Simulation summary

| Crystal | Case | Functional | Remark | Result |
|---|---|---|---|---|
| a-InGaZnO₄ (low density, 5.53 g/cc) | O atom (bonded to 1 In, 1 Ga and 2 Zn at 1.88 to 2.37 Å), defect-free, quenched sample 3 | r2SCAN with semicore states | such values missed their lab check; a learned potential made the glass; the sign means little, as η is near 1 | ¹⁷O QCC (C_Q) -3.88 MHz |
| amorphous ternary oxide containing indium and gallium in a mole ratio of 3 to 1 | O atom (bonded to 4 In; 2.64 Å from the defect) at interstitial H (charge -1; as H on metal; nearest metals In at 1.9 Å, In at 2.0 Å, In at 3.2 Å, In at 3.4 Å and In at 3.5 Å) | r²SCAN | such values missed their lab check; a learned potential made the glass; usually not the lowest form at this charge | ¹⁷O QCC (C_Q) 2.38 MHz; electric field gradient asymmetry parameter 0.28 |
| amorphous Ga-Zn oxide (Ga:Zn = 1:5) | O atom (bonded to 4 Zn; 2.77 Å from the defect) at interstitial H (charge -1; as H on metal; nearest metals Zn at 1.6 Å, Zn at 1.7 Å, Zn at 3.2 Å, Zn at 3.2 Å and Zn at 3.2 Å) | HSE06 on r2SCAN geometries | such values missed their lab check; a learned potential made the glass; usually not the lowest form at this charge | ¹⁷O QCC (C_Q) 1.79 MHz |
| amorphous ternary oxide containing indium and zinc in a mole ratio of 1 to 1 | O atom (bonded to 3 In and 1 Zn; 1.60 Å from the defect) at interstitial H (charge -1; as a hydroxyl; nearest metals Zn at 2.4 Å, Zn at 2.5 Å, In at 2.5 Å, In at 2.6 Å and In at 2.7 Å) | LAK on r2SCAN geometries | such values missed their lab check; a learned potential made the glass; it may ionize in a larger cell; metals trap two of the electrons, and in HSE06 such forms are almost never as stable as charge +1; includes a lasting rearrangement of the glass | ¹⁷O QCC (C_Q) 1.31 MHz |
| a-In–Ga–Zn–O with cation ratio In:Ga:Zn = 1:1:4 | O atom (bonded to 1 In and 3 Zn at 1.91 to 2.17 Å), defect-free, quenched sample 2 | LAK on r2SCAN geometries | such values missed their lab check; a learned potential made the glass | ¹⁷O QCC (C_Q) -1.28 MHz |
| a-In–Ga–Zn–O with cation ratio In:Ga:Zn = 3:1:2 | O atom (bonded to 2 In and 1 Ga; to 1 In, 1 Ga and 1 Zn without the defect; 2.64 Å from the defect) at interstitial H (charge -1; as H on metal; nearest metals Zn at 1.7 Å, In at 1.9 Å, Ga at 2.4 Å, Zn at 3.2 Å and In at 3.3 Å) | HSE06 on r2SCAN geometries | such values missed their lab check; a learned potential made the glass; usually not the lowest form at this charge | ¹⁷O QCC (C_Q) 5.03 MHz |
| amorphous ternary oxide containing indium and gallium in a mole ratio of 1 to 1 | O atom (bonded to 1 In and 2 Ga; 3.56 Å from the defect) at an O vacancy (charge 0; the missing O was bonded to 4 In; nearest metals In at 1.7 Å, In at 2.1 Å, In at 2.5 Å, In at 2.6 Å and Ga at 3.8 Å) | LAK on r2SCAN geometries | such values missed their lab check; a learned potential made the glass; includes a lasting rearrangement of the glass | ¹⁷O QCC (C_Q) 3.65 MHz |
| a-In–Ga–Zn–O with cation ratio In:Ga:Zn = 4:2:3 | O atom (bonded to 2 In, 1 Ga and 1 Zn; 2.81 Å from the defect) at interstitial H (charge -1; as a hydroxyl; nearest metals Zn at 2.7 Å, Ga at 2.7 Å, Zn at 2.7 Å, In at 2.8 Å and In at 3.0 Å) | r²SCAN | such values missed their lab check; a learned potential made the glass; metals trap two of the electrons, and in HSE06 such forms are almost never as stable as charge +1; includes a lasting rearrangement of the glass | ¹⁷O QCC (C_Q) 2.49 MHz; electric field gradient asymmetry parameter 0.86 |